Computed values

- free pair of neutral chlorine and rubidium atoms, lowest electronic state found, the interaction energy over the bare nuclei's repulsion: scalar-relativistic r2SCAN (remark: not checked against measurements) ratio of the interatomic potential to the unscreened nuclear Coulomb repulsion at 0.5 Å 0.0674, ratio of the interatomic potential to the unscreened nuclear Coulomb repulsion at 0.6 Å 0.0460, ratio of the interatomic potential to the unscreened nuclear Coulomb repulsion at 0.7 Å 0.0335, ratio of the interatomic potential to the unscreened nuclear Coulomb repulsion at 0.8 Å 0.0252, ratio of the interatomic potential to the unscreened nuclear Coulomb repulsion at 0.9 Å 0.0191, ratio of the interatomic potential to the unscreened nuclear Coulomb repulsion at 1 Å 0.0142
- a-HfO$_{2}$ slab with 6.7 surface OH per nm², reaction [C2H5O]* + HfCp(NMe2)3 → NMe2* + [C2H5O]Hf(C5H5)(NMe2)2 (HfCp(NMe2)3 = (cyclopentadienyl)tris(dimethylamido)hafnium) at a full inhibitor layer of ethanol (bound by EtOH + OH* → C2H5O* + H2O; 5.9 per nm²), less one molecule per cell,, 1.19 nm² cell, gas at 10 Pa: transition-state theory on r2SCAN+rVV10 (remark: not checked against measurements; a higher saddle may lie on the way; from a constrained structure, not a true saddle; in the adsorbed product the ligand only bridges to the surface; one patch of a glass that a learned potential made; other bonds change too; the constraint may raise the top; the separated products may be too high; with estimated vibrations) log10 of the net turnover frequency in s⁻¹ at 150 °C, neglecting competing reactions -30.6, log10 of the net turnover frequency in s⁻¹ at 250 °C, neglecting competing reactions -26.2, log10 of the net turnover frequency in s⁻¹ at 350 °C, neglecting competing reactions -23.1
- non-crystalline In–Ga–Zn oxide with [In]:[Ga]:[Zn] = 1:1:4, O atom (bonded to 1 Ga and 2 Zn; 2.70 Å from the defect) at interstitial H (charge -1; as H on metal; nearest metals Zn at 1.7 Å, Zn at 1.7 Å, In at 2.8 Å, Ga at 3.0 Å and Zn at 3.4 Å): r²SCAN (remark: such values missed their lab check; a learned potential made the glass; usually not the lowest form at this charge) C_Q (e²qQ/h) of ¹⁷O 4.68 MHz, EFG tensor asymmetry 0.21
- free pair of neutral aluminum and mercury atoms, lowest electronic state found, relative to the separate atoms: scalar-relativistic CCSD(T) (remark: not checked against measurements) pair potential V(r) at r = 1.2 Å 55.37 eV, pair potential V(r) at r = 1.3 Å 36.61 eV, pair potential V(r) at r = 1.4 Å 24.45 eV, pair potential V(r) at r = 1.5 Å 16.43 eV, pair potential V(r) at r = 1.6 Å 11.04 eV, pair potential V(r) at r = 1.8 Å 4.874 eV
- CH3N(CH2)CH2 adsorbed on Al/Sc-terminated Al3Sc(111): rev-vdW-DF2 net atoms-in-molecules (AIM) charge of the adsorbate -1.33 e, ΔΦ$_{ads}$ at an area of 1.16 nm² per adsorbate -0.64 eV, ω$_{max}$ of the adsorbate (harmonic) 3027 cm⁻¹
- amorphous SiO2 with 4.1 OH per nm², reaction BuPO3H2 → O2P(OH)Bu* + H* (by O-H scission, opening one of the surface's Si-O bonds; BuPO3H2 = butylphosphonic acid), 1.45 nm² cell: ωB97M-V//r2SCAN+rVV10 (remark: not checked against measurements; one patch of a glass that a learned potential made; the slab has a lower form) ΔE$_{rxn}$ (separated reactants → adsorbed products, surface annealed) -1.48 eV
- α-Al$_{2}$O$_{3}$, C-on-Al substitution neighboring a Ca-on-Al substitution, charge -2, C1 symmetry, local vibrational mode: the highest of 2, mainly a stretch of O-C: PBEsol at r2SCAN's lattice (remark: its lab check passed, but had no case like this) mode frequency (harmonic) 1255 cm⁻¹
- non-crystalline In–Ga–Zn oxide with [In]:[Ga]:[Zn] = 3:1:1, O atom (bonded to 3 In and 1 Zn at 1.99 to 2.33 Å), defect-free, quenched sample 3: LAK on r2SCAN geometries (remark: such values missed their lab check; a learned potential made the glass) C_Q (e²qQ/h) of ¹⁷O -2.84 MHz
- amorphous InGaZnO4 (cooled at 270 K/ps), O atom (bonded to 1 In and 3 Zn; 3.06 Å from the defect) at interstitial H (charge -1; as H on metal; nearest metals In at 1.9 Å, In at 1.9 Å, Zn at 2.9 Å, Ga at 3.1 Å and Zn at 3.7 Å): r²SCAN (remark: such values missed their lab check; a learned potential made the glass; usually not the lowest form at this charge; the sign means little, as η is near 1) C_Q (e²qQ/h) of ¹⁷O -3.31 MHz, EFG tensor asymmetry 0.98
- the reaction TiBr* → Ti* + Br* on Si-terminated C54-TiSi2(111): harmonic transition-state theory on rev-vdW-DF2 (remark: this method missed its lab check on barriers) log10 of the forward rate coefficient in s⁻¹ at 200 °C 1.9, log10 of the forward rate coefficient in s⁻¹ at 300 °C 3.7, log10 of the forward rate coefficient in s⁻¹ at 400 °C 4.9, base-10 logarithm of the per-site reverse rate constant in s⁻¹ at 300 °C and unit coverages 12.8
- Mo (Im-3m), substitutional Sb (Mo site) at the mixed-character 1/2⟨111⟩ dislocation with 71° between line and Burgers vector, Burgers vector 1/2⟨111⟩, line along ⟨111⟩, glide plane (110), one defect per 8.1 Å of line: GGA-PBEsol distance between Sb and its closest neighboring atom in the bulk 2.76 Å, Lowdin charge of Sb, bulk 0.04 e
- bare Ru(0001) slab, C atom (in CH3; bonded to 3 H, and to 3 Ru of the surface) of reacted AlMe2(OiPr) (split into C4H10AlO (on Ru) and CH3 (on Ru)), coverage 0.99 per nm²: PBEsol ΔSCF on r2SCAN+rVV10 geometries (remark: not checked against measurements; other products may be lower) ΔE$_{B}$(C 1s) relative to C bonded to 3 H and Al in AlMe2(OiPr)(g), after adding the adsorbate-free surface's work function Φ -0.19 eV
- a shorted capacitor of wurtzite AlN (0001) between Zr(0001) electrodes, 8 cation planes thick, hcp Zr strained to fit the film, single domain: r2SCAN+rVV10 (remark: not checked against measurements) mean cation–anion relative polar displacement along the plane normal in the bulk 0.59 Å
- clean Ge(001)-2x1, reaction Sn (second layer) + Ge (top layer) → Sn (top layer) + Ge (second layer) (direct exchange between the top two layers; the two bonded atoms swap places directly, with no adatom or vacancy to help), 2.56 nm² cell: transition-state theory on RPBE//r2SCAN+rVV10 (remark: not checked against measurements; a bare dimer is flat rather than buckled in some state; a structure isn't fully relaxed; its electronic state is in doubt) log10 of the rate constant in s⁻¹ at 300 °C 4.9, log10 of the rate constant in s⁻¹ at 400 °C 6.2, log10 of the rate constant in s⁻¹ at 500 °C 7.1
- dimerized Si(100)-(2×1) with one terminal Si-F bond per dimer atom, etch step (*Si)CF3 + HF(g) → *SiF + CHF3(g) (HF breaking the last C-Si back bond; once the site has reacted with 2 F2; C in place of the reacting Si atom), 1.18 nm² cell: HSE06-D3(BJ)//r2SCAN+rVV10 with a CCSD(T) cluster correction (remark: r2SCAN+rVV10 missed its lab check on barriers; may include the relief of strain in an etched pit) E(TS) − E(adsorbed products) 3.79 eV
- non-crystalline In–Ga–Zn oxide with [In]:[Ga]:[Zn] = 2:1:1, O atom (bonded to 3 In and 1 Ga at 2.00 to 2.29 Å), defect-free, quenched sample 6: LAK on r2SCAN geometries (remark: such values missed their lab check; a learned potential made the glass) C_Q (e²qQ/h) of ¹⁷O 1.28 MHz